Calculated properties

With r²SCAN, we obtain for a Si-on-Hf substitution complexed with a Hf vacancy (Si_Hf–V_Hf) in polar orthorhombic HfO₂ (space group Pca2₁, No. 29) (charge -4, C1 symmetry, local vibrational mode: the 3rd highest of 3, mostly of atoms other than the defect's Si) (remark: may lie within the host's longitudinal optical band) a fraction of the mode's kinetic energy on one O atom 1.66 Å from the defect Si atom of 0.43, a fraction of the mode's kinetic energy on one O atom 1.65 Å from the defect Si atom of 0.13, a fractional contribution to the mode kinetic energy from an O atom in the neighbourhood of the defect of 0.12, a mode kinetic energy fraction on the defect Si of 0.10, a fraction of the mode's kinetic energy on one O atom 1.58 Å from the defect Si atom of 0.05 and a fraction of the mode's kinetic energy on one O atom 1.71 Å from the defect Si atom of 0.05. Calculations on a surface Pt atom (bonded to H and 9 Pt; 0.1 Å above the adsorbate-free surface's top heavy atom) beside the adsorbed product of the step NH2* → NH* + H* (earlier: NH2 is adsorbed alone) on bare Pt(111) (coverage 0.94 per nm²) with r2SCAN+rVV10 (remark: the program warned about the relaxation's electronic state; the product may have lower forms) yield a length of the Pt–H bond of 1.54 Å, a smallest bond length d(Pt–Pt) of 2.74 Å and a largest bonded Pt–Pt distance of 2.87 Å. Calculations on an O atom (bonded to 3 Ga; 3.69 Å from the defect) at an O vacancy holding one H (charge -1; as H on metal; the missing O was bonded to 1 In and 2 Ga; nearest metals Ga at 1.7 Å, In at 1.9 Å, Ga at 2.1 Å, Ga at 3.1 Å and Ga at 3.6 Å) in amorphous oxide of In and Ga in the atomic ratio 1:5 with r²SCAN (remark: not checked against measurements; a learned potential made the glass; metals trap two of the electrons, and in HSE06 such forms are almost never as stable as charge +1; without the cell's charged background, about 0.2 eV higher per unit of positive charge; with the core hole its sign may differ) yield an initial-state O 1s core-level binding energy shift relative to the O average in the defect-free film of -0.12 eV and an initial-state O 1s core-level binding energy shift relative to the same atom in the defect-free structure of 0.10 eV. With transition-state theory with Eckart tunneling on ωB97M-V//ωB97X-D3(BJ), we obtain for the silylation channel of the gas-phase NbBr₅ + Si₂Cl₆ reaction leading to Nb(SiCl₃)Br₄ + SiBrCl₃ (remark: not checked against measurements) a log10 of the reaction efficiency k/k_coll at 100 °C in the high-pressure limit of -31.3, a log10 of the reaction efficiency k/k_coll at 200 °C in the high-pressure limit of -26.1, a log10 of the reaction efficiency k/k_coll at 300 °C in the high-pressure limit of -22.7 and a log10 of the reaction efficiency k/k_coll at 400 °C in the high-pressure limit of -20.3. With r2SCAN+rVV10, we obtain for the reaction Si-H + HCl → Si-Cl + H2 of one molecule with one Si-H bond in hydrogenated a-Si containing 10 atomic percent hydrogen (represented by H₁₂Si₁₀₈) (at one 1.49 Å bond picked for a low transition state, with the attacked Si bonded to H at 1.49, Si at 2.40, Si at 2.44 and Si at 2.47 Å, and the leaving H to 1 Si) (remark: this method missed its lab check on reaction energies; a learned potential made the glass; some cells of the glass have a lower form) a Gibbs free energy of reaction at 25 °C with the byproduct released to the gas phase and each gas at 1 bar of -0.59 eV, a Gibbs free energy of reaction at 400 °C with the byproduct released to the gas phase and each gas at 1 bar of -0.51 eV and a Gibbs free energy of reaction at 900 °C with the byproduct released to the gas phase and each gas at 1 bar of -0.43 eV. With PBEsol on rescaled r2SCAN geometries, we obtain for a freestanding 0.68 nm thick membrane with (11-20) surface orientation, made of Ru (space group P6₃/mmc, No. 194) (5 atomic layers, with 5 N atoms/nm² adsorbed in an ordered layer on the top face, 300 K, current along [0001]) (remark: not checked against measurements; functionals differ widely on its moments) a width-normalized ballistic conductance at ΔEF = -0.2 eV of 9.66 G₀/nm, a width-normalized ballistic conductance at ΔEF = -0.1 eV of 8.40 G₀/nm, a width-normalized ballistic conductance at ΔEF = +0.1 eV of 9.53 G₀/nm and a width-normalized ballistic conductance at ΔEF = +0.2 eV of 8.93 G₀/nm. Calculations on a N-on-O substitution complexed with a H interstitial defect (N_O–Hᵢ) in rutile SnO₂ (charge 0, Cs symmetry, atom: the defect's N, with 1 H and 3 Sn as neighbours) with r²SCAN yield a highest single-atom vibrational wavenumber with all other atoms frozen of 932 1/cm, a middle principal Einstein frequency of the atom with the rest of the lattice held fixed of 728 1/cm and an Einstein wavenumber along the softest principal axis (all other atoms fixed) of 602 1/cm. Calculations on a shorted capacitor of wurtzite Al0.67Sc0.33N (0001) on Pt(111) and under Nb-ended NbN(111) (8 cation planes thick, ordered alloy with zigzag chains of the rarer cation, fcc Pt and rock-salt NbN strained to fit the film, abrupt single-domain model, polarized toward the top interface, at the interface that the polarization points away from) with r2SCAN+rVV10 (remark: not checked against measurements; the top electrode is strained by up to 5.0%) yield an interface distance d from the film's terminal cations to the electrode's first atomic layer of 2.54 Å, a buckling of the interfacial electrode plane of 0.41 Å, an areal Bader charge density of the nearer half of the electrode of 0.34 e/nm², a Bader atomic charge averaged over the film's outermost N atoms of -1.85 e and a max. height of film N above the film's terminating cation layer of 0.47 Å. With PBEsol, we obtain for Pca2₁ ZrO₂ with 6.25% Er on cation sites, compensated by vacancies on 1.56% of O sites (clamped to the polar phase's (001) plane at +2% biaxial strain, in its own lowest orientation, one quasi-random Zr30Er2O63 cell) (remark: not checked against measurements) a smallest of the three pseudocubic lattice parameters of 5.004 Å, an intermediate pseudocubic lattice parameter of 5.166 Å and a longest pseudocubic lattice parameter of 5.370 Å. With r2SCAN+rVV10//rev-vdW-DF2, we obtain for the dissociation of adsorbed MoO₂F₂ into adsorbed MoOF₂ and O on Si-precovered Mo(110) (10.7 Si atoms per nm²) (1.12 nm² cell) (remark: the same calculation in rev-vdW-DF2 missed its lab check on clean surfaces' barriers; the barrier may be too high, as the path starts above the reactants' lowest state) a transition-state energy relative to the gas-phase reactant of -1.71 eV. With r2SCAN+rVV10, we obtain for a short-circuited Pt(111)/Hf₀.₅Zr₀.₅O₂(111)/Pt(111) capacitor with the film in the ferroelectric Pca2_1 phase (6 cation planes thick, ordered alloy, fcc Pt strained to fit the film, abrupt single-domain model, polarization counted from cubic fluorite, with 1/2 O removed for each outermost cation at its top interface, polarized toward the top interface) (remark: not checked against measurements; an electrode reconstructed) a polarization along the film normal for the mid-film structure at zero electric field, with respect to cubic fluorite of 29.6 μC cm⁻², an electric displacement field at the center of the film of 28.9 μC cm⁻² and an out-of-plane strain ε33 at the film's midplane (reference: bulk at the same in-plane lattice) of 0.0 %. With TASK, we obtain for an interface-adjacent H interstitial in the Si₃N₄/GaN(1-100) heterostructure (5.8 Å into the GaN from interface 2, bonded to 1 Ga + 1 N at charge +1, bonded to 3 Ga at charge -1) (remark: one site in one model; the H stays a proton, with its electrons on the stack's own atoms; the same calculation in HSE06 missed its lab check) an effective correlation energy U_eff at charge state 0 of -1.87 eV. Calculations on a Mg-on-B substitution complexed with a H interstitial defect (Mg_B–Hᵢ) in c-BN (charge +1, spin 1/2, about Cs symmetry, nucleus: N with 3 B at 1.50 to 1.52 Å and 1 Mg at 1.83 Å, 2.99 Å from the atom with the most spin, mean of 2 alike) with r2SCAN on HSE06 geometries (remark: probably depends on the cell's size; in a test radical the isotropic part was over 25% off the all-electron value) yield a ¹⁴N isotropic hyperfine coupling constant of 2.31 MHz and a ¹⁴N anisotropic hyperfine constant b (A∥ = a + 2b) of 2.83 MHz. Calculations on the removal of one surface atom as GaH2(g) on H-covered GaAs(110) at a coverage of 13.3 H atoms/nm², starting from the clean surface (1.35 nm² cell) with r2SCAN+rVV10 (remark: not checked against measurements; a rebuilt layer, which a real surface needn't reach; an upper bound) yield a ΔE_removal at the most favorable site found, with any ligands drawn from the surface of 3.95 eV. With r2SCAN+rVV10, we obtain for the reaction Si-C + CH3OH → Si-OCH3 + H-C of one molecule with one Si-C bond in organosilicate glass (SiCOH) with 25% of its bridges as Si-CH₂-Si (Si₃₂C₁₆O₄₈H₃₂ model) (at one 1.88 Å bond picked as typical, with the attacked Si bonded to 2 O and 2 C, and the leaving C to 2 H and 2 Si at angles of 107°, 108° and 118° to the bond) (remark: the glass is a bond-switching model) a zero-point contribution to the precursor-state energy (referenced to the gas-phase molecule and pristine glass) of 0.04 eV, a ZPE of the transition state minus that of the free gas and the empty glass of -0.08 eV and a zero-point vibrational energy correction to the reaction energy (isolated molecule and bare glass as reactants) of 0.09 eV. Calculations on an O atom (neighbours Ga at 1.85 Å (which has 5 O), Zn at 1.90 Å (4 O), In at 2.21 Å (6 O)) in amorphous In-Ga-Zn oxide (In:Ga:Zn = 2:1:1) (defect-free, quenched sample 8, 1 eV broadening, energy scale calibrated to ZnO's measured peak) with r2SCAN with a full core hole (remark: such values missed their lab check; a learned potential made the glass) yield an O K-edge absorption threshold (taken at a cross-section of 0.25 Mb) of 531.93 eV, a normalized first moment of the O K-edge XAS spectrum over 528–548 eV of 538.42 eV, a photon energy of the 1st of 3 absorption maxima at the oxygen K edge of 535.5 eV, an O K-edge absorption peak energy (2nd of 3 peaks) of 538.8 eV and an oxygen K-edge NEXAFS peak position (3rd peak out of 3) of 544.5 eV.